Calculated properties

[r2SCAN+rVV10] trigonal PbZnSeTe (P3m1), 2D sheet, thickness of 2 layers (remark: doubtful): electron affinity (EA) = 4.78 eV
[HISS] NbVO5 (P21/m), (010) surface, 5.5 Å film: electron affinity (EA) = 4.39 eV